First-principles data

compound; symmetry; system; method; result
Ni7Al; Fm-3m; -; PBEsol; "DOS near EF (about ±0.4 eV) 1.288 states/eV per atom; spin polarization around the Fermi energy -36.66 %; max. atomic spin moment ms 0.455 μB"
LaNiGa₃; #107; substitutional Al impurity at the Ga site (6-fold site), 1 of 15 replaced; r2SCAN; "lattice constant a 4.279 Å; unit-cell parameter c 10.24 Å; ⟨d⟩ from the doped site to its 2 NNs 2.401 Å; per-atom volume change ΔV/V0 0.069 %"